Computed values

We ran DFT-HSE06 on Al6CsN5O2 (#121) and found that its theoretical smallest direct gap is 3.25 eV.

We ran r2SCAN+rVV10 on Cu2HgI2Te (#36) and found that its crystallographic density Dx is 6.65 g cm⁻³, its energy relative to competing phases is 34 meV per atom and its E_coh per atom is 2.58 eV atom⁻¹.

We ran r2SCAN+rVV10 on HoVO4 (I41/amd) and found that its electron effective mass for density of states calculations is 1.19 mₑ, its valence-band DOS effective mass is 6.06 mₑ, its smallest splitting between the lowest and next conduction bands near the conduction band minimum is 0.61 eV, its lightest principal electron mass is 0.98 mₑ, its m*e along the heaviest axis is 1.36 mₑ and its splitting between the spin-up and spin-down conduction band minima is 0.00 eV.

When TaW3N6 (P63/mcm) is calculated with DFT-r2SCAN, the shear modulus of elasticity is 193 GPa and the Young's modulus (Y) is 469 GPa.

We ran DFT-r2SCAN on AlNbNi (#216) and found that its ΔEf is -0.40 eV atom⁻¹.

When C3IrTa4 (#194) is calculated with DFT-r2SCAN, the net magnetization is 0.00 μB/atom.

We ran DFT-r2SCAN on Ag4ZrO5 (C2/m) and found that its crystallographic density Dx is 6.47 g cm⁻³, its energy relative to competing phases is 81 meV per atom, its E_coh per atom is 4.27 eV atom⁻¹ and its density of states at the Fermi level is 0.12 per eV per atom.

When AuNa3O2(110) (#136) is calculated with DFT-r2SCAN, the γ_surf is 0.41 J m⁻².